First-principles data

Crystal; Space group; System; Theory; Remark; Result
BaLaNiNbO₆; No. 11; -; r2SCAN+U; without LO-TO splitting; maximum zone-center phonon frequency (no LO-TO splitting) 802 cm^-1
Au₂SiO₃; No. 63; -; HSE06 hybrid DFT; -; calculated energy band gap 2.38 eV
WIr₂B₆; No. 63; -; r2SCAN meta-GGA; -; "shear modulus 195 GPa; modulus of elasticity in tension 487 GPa"
Ti₄Sn₅O₁₈(112̄1); No. 150; -; r2SCAN meta-GGA; -; specific surface energy 1.24 J/m^2
Rh₂SiSe₃; No. 6; -; r2SCAN+rVV10; -; "shear modulus 71 GPa; modulus of elasticity in tension 183 GPa"
HgGeS; Cmc21; -; r2SCAN+rVV10; -; magnetic moment 0.00 Bohr magnetons per atom
La₂MgS₃; No. 164; -; r2SCAN+rVV10; -; "density ρ 4.84 g cm⁻³; energy relative to the most stable decomposition products 87 meV/atom; energy of cohesion 5.37 eV atom⁻¹; D(E_F) 0.26 per eV per atom"
CuBe; No. 194; -; r2SCAN meta-GGA; -; "density ρ 6.26 g cm⁻³; energy relative to the most stable decomposition products 51 meV/atom; energy of cohesion 3.91 eV atom⁻¹; D(E_F) 0.26 per eV per atom"
Li₁₆Cu₃Ag₄AuSb₈; No. 115; -; Meep, on r2SCAN+rVV10 with the gap of HSE06; -; "wire-grid extinction ratio (ER) at λ = 365 nm 54.2 dB; wire-grid transmission for the passed polarisation at 365 nm 58 %"
Ba₆Mg₁₁F₃₄; No. 2; -; r2SCAN meta-GGA; -; "shear modulus 38 GPa; modulus of elasticity in tension 96 GPa"
Ta₃C; No. 167; -; r2SCAN meta-GGA; -; volume per atom 15.1 A^3/atom
Al₃BO₆; No. 62; temperature: 300, grain: 20; r2SCAN meta-GGA; -; "κ_L along the highest-κ direction at 300 K (r2SCAN, BTE) 17.99 W m⁻¹ K⁻¹; κ_L (avg., isotopically pure, 300 K, r2SCAN-BTE) 15.24 W m⁻¹ K⁻¹; 4-phonon to total scattering rate ratio for heat-carrying modes (phonon BTE, r2SCAN, 300 K) 3.2 %; phonon mean-free-path at a normalised accumulated thermal conductivity of 0.5 at 300 K (Peierls–Boltzmann equation, r²SCAN) 39.0 nm; lattice thermal conductivity along the a axis at 300 K from the Boltzmann transport equation with r2SCAN 17.99 W m⁻¹ K⁻¹; κ_lat,b (300 K, BTE, r2SCAN) 12.79 W m⁻¹ K⁻¹"
RuAl₃; No. 139; -; r2SCAN meta-GGA; -; bulk modulus K 161 GPa
Pt₂ThSe₄; No. 131; -; Meep, on r2SCAN with the gap of HSE06; -; "wire-grid extinction ratio (ER) at λ = 248 nm 39.0 dB; wire-grid transmission for the passed polarisation at 248 nm 43 %"
Gd₂Ge₂O₇; No. 1; -; r2SCAN meta-GGA; -; E_f -2.77 eV atom⁻¹
Pd₂Be₁₇; No. 187; -; r2SCAN meta-GGA; -; E_f -0.13 eV atom⁻¹
YGaPb₈; No. 65; -; r2SCAN meta-GGA; -; magnetic moment 0.00 Bohr magnetons per atom
Ti₂Fe₂Ir₂ZnSi; No. 99; -; r2SCAN meta-GGA; -; calculated energy band gap 0.20 eV
VO; No. 194; temperature: 300, grain: 2; Boltzmann equation in r2SCAN; -; "average phonon broadening relative to mode frequency at 300 K from the BTE with the r2SCAN functional 0.76 %; off-diagonal fraction κ_OD/κ_L at 300 K (BTE, r2SCAN) 0.22 %"
Sb₄O₅F₂; No. 14; gap: HSE06, wavelength: 193, period: 100, width: 30, height: 150; Meep, on r2SCAN+D4 with the gap of HSE06; -; "wire-grid extinction ratio (ER) at λ = 193 nm 32.4 dB; wire-grid transmission for the passed polarisation at 193 nm 30 %"
Zn2PN3; Cmc21; -; r2SCAN meta-GGA; -; "lattice thermal conductivity along the a axis at 300 K from the Boltzmann transport equation with r2SCAN 29.61 W m⁻¹ K⁻¹; κ_lat,b (300 K, BTE, r2SCAN) 26.88 W m⁻¹ K⁻¹; c-axis lattice thermal conductivity at 300 K from the Boltzmann transport equation with r2SCAN 33.73 W m⁻¹ K⁻¹; phonon mean-free-path at a normalised accumulated thermal conductivity of 0.5 at 300 K (Peierls–Boltzmann equation, r²SCAN) 335.0 nm; κ_L (avg., isotopically pure, 300 K, r2SCAN-BTE) 31.48 W m⁻¹ K⁻¹; 4-phonon to total scattering rate ratio for heat-carrying modes (phonon BTE, r2SCAN, 300 K) 5.3 %"
YZn₃(001); No. 62; -; r2SCAN meta-GGA; -; specific surface energy 1.27 J/m^2
Si₄BC₄P; No. 160; -; r2SCAN+rVV10; -; bulk modulus K 214 GPa
Li₄Zr₅N₇; No. 164; -; r2SCAN meta-GGA; -; E_f -1.54 eV atom⁻¹
Ti₂Ta₂WN₆; No. 12; -; DFT (PBEsol); -; "shear modulus 176 GPa; modulus of elasticity in tension 444 GPa"
Na₄NiO₃; No. 9; -; r2SCAN+U; -; E_f -1.30 eV atom⁻¹
LiAg₂SbSeS₃; No. 7; -; at 0 K, r2SCAN; -; "largest linear electro-optic coefficient at constant strain 7.72 pm/V; largest n³r at constant strain 137.2 pm/V; clamped (n³r/ε)_max with ε along the field 14.66 pm/V"
Ti₂AlC; No. 166; -; r2SCAN meta-GGA; -; volume per atom 13.9 A^3/atom
Na₇YSeS; No. 156; -; r2SCAN meta-GGA; -; "density ρ 1.76 g cm⁻³; energy relative to the most stable decomposition products 59 meV/atom; energy of cohesion 2.49 eV atom⁻¹; D(E_F) 0.34 per eV per atom"
Ta₉VO₂₅; No. 82; -; r2SCAN+U; -; "density ρ 7.29 g cm⁻³; energy relative to the most stable decomposition products -12 meV/atom"
InGeSe; R-3m; -; phonons at Γ and the response to a field (r2SCAN+rVV10); -; "relative permittivity ε_r (static, AMSET input) 11.5; effective polar-optical-phonon (POP) energy 24 meV"
Ir₂MnSi; No. 139; -; r2SCAN meta-GGA; -; "largest atomic magnetic moment 3.68 μB; magnetization 0.00 T; unsigned degree of spin polarisation at E_F 0.00 %; magnetic energy difference ΔE = E_other − E_FM (lowest-energy other order) -15 meV per magnetic atom"